DFT-r2SCAN predicts that tetragonal VMoFe<sub>2</sub> (P4/mmm) has an interband ε<sub>2</sub> at 3 eV of 22 and an interband ε<sub>2</sub> at 5 eV of 10.
DFT-r2SCAN gives rhombohedral SrCa<sub>2</sub>Cu<sub>2</sub>Ge<sub>2</sub> (R-3m) a lightness in the CIE L*a*b* color space of 78, an a* (CIELAB colour) of -3, a b* of -1 and a colour coordinate C* (CIELAB) of 3.